DFT results

r2SCAN+rVV10//rev-vdW-DF2 gives CNH* dissociation to CN* and H* on C54-phase TiSi2(131) with mixed Si/Ti termination (indexed with a < b < c) (remark: the same calculation in rev-vdW-DF2 missed its lab check) an activation energy from the adsorbed reactant of 1.01 eV.
optB88-vdW//rev-vdW-DF2 gives CCHCH(C)O* dissociation into CCHCHO* and C* on Ir(111) (remark: the same calculation in rev-vdW-DF2 missed its lab check) an activation energy from the adsorbed reactant of 0.51 eV.
rev-vdW-DF2 predicts that acetylacetonate release AlH(acac)* → AlH* + acac* on copper (111) (acac: acetylacetonate) (remark: this method missed its lab check) has an activation energy from the adsorbed reactant of 2.09 eV.
optB88-vdW//rev-vdW-DF2 predicts that ring cleavage of surface-bound cyclo[CCHCHCHCH] to give the open-chain species CHCHCHCHC* on Ru(10-15) (remark: the same calculation in rev-vdW-DF2 missed its lab check) has an activation energy from the adsorbed reactant of 0.78 eV.
optB88-vdW//rev-vdW-DF2 gives I loss from SiI2CH3* to give SiICH3* and I* on the Si-terminated (10-11) facet of hexagonal-phase MoSi2 (remark: the same calculation in rev-vdW-DF2 missed its lab check; the surface itself rearranges) an activation energy from the adsorbed reactant of 0.16 eV.
rev-vdW-DF2 gives the reaction AlH(iPr-amd)* → Al(iPr-amd)* + H* on Al-terminated θ-CuAl2(001) (iPr-amd: N,N'-diisopropylacetamidinate) (remark: this method missed its lab check) an activation energy from the adsorbed reactant of 0.57 eV.
optB88-vdW//rev-vdW-DF2 gives the dissociation of adsorbed SiH3 into adsorbed SiH2 and H on Ni/Si-terminated NiSi(010) (b < a < c setting) (remark: the same calculation in rev-vdW-DF2 missed its lab check; a pose with a barely broken bond is lower) an activation energy from the adsorbed reactant of 0.48 eV.
r2SCAN+rVV10//rev-vdW-DF2 predicts that the reaction H2* → 2 H* on Al/Ni-terminated NiAl(110) precovered with 12.8 Al per nm² (slab area 0.94 × 10⁻¹⁴ cm² per cell) (remark: the same calculation in rev-vdW-DF2 missed its lab check on clean surfaces' barriers) has an activation energy from the adsorbed reactant of 0.99 eV, a reverse reaction barrier with respect to separately adsorbed products of 1.24 eV, an ETS relative to the gas-phase reactant of 0.95 eV and a coverage-induced shift of the transition-state energy from its clean-surface value, both relative to the gas phase of 0.97 eV.
rev-vdW-DF2 predicts that the carbon-depositing step CH2C* → CH2* + C* on silicon-terminated CoSi2(111) (remark: this method missed its lab check; the surface itself rearranges) has an activation energy from the adsorbed reactant of 1.41 eV.
rev-vdW-DF2 gives CHOH* → COH* + H* on W(110) (remark: this method missed its lab check) an activation energy from the adsorbed reactant of 0.20 eV.
r2SCAN+rVV10//rev-vdW-DF2 predicts that RhH(CO)2* → Rh(CO)2* + H* on Rh(111) (remark: the same calculation in rev-vdW-DF2 missed its lab check; the slab's lower magnetic state isn't used) has an activation energy from the adsorbed reactant of 0.20 eV.
RPBE//rev-vdW-DF2 predicts that the reaction Hf(N(CH3)2)3(NH2)* → Hf(N(CH3)2)3* + NH2* on Hf/N-terminated HfN(100) has an activation energy from the adsorbed reactant of 1.05 eV.
rev-vdW-DF2 gives C-Si bond scission in adsorbed SiC to give C* + Si* on Al/Sc-terminated Al3Sc(111) (remark: this method missed its lab check) an activation energy from the adsorbed reactant of 0.57 eV.
r2SCAN+rVV10//rev-vdW-DF2 predicts that the reaction Ti(CH3CH(CH3)O)3N* → Ti(CH3CH(CH3)O)2N* + CH3CH(CH3)O* on N/Ti-terminated TiN(100) (remark: the same calculation in rev-vdW-DF2 missed its lab check) has an activation energy from the adsorbed reactant of 1.18 eV.
r2SCAN+rVV10//rev-vdW-DF2 predicts that hydrogen transfer from adsorbed Ta(NH2)Cl3 to the N-terminated ε-TaN(10-11) surface to form adsorbed Ta(NH)Cl3 (remark: the same calculation in rev-vdW-DF2 missed its lab check; the saddle is mainly another motion than the bond's breaking; further bonds break past the saddle) has an activation energy from the adsorbed reactant of 0.97 eV.
rev-vdW-DF2 predicts that the reaction CH3N(CH)CHCN(CH2)CH3* → CH3N(C)CHCN(CH2)CH3* + H* on Co(0001) (remark: this method missed its lab check) has an activation energy from the adsorbed reactant of 0.54 eV.